DFT results

## Cu2O [Pn-3m, no. 224], external pressure of 15 GPa
DFT-PBEsol results
remark: doubtful
static relative permittivity: 14.0
experiment: Cu2O (Pn-3m) at ambient pressure: static permittivity 7.11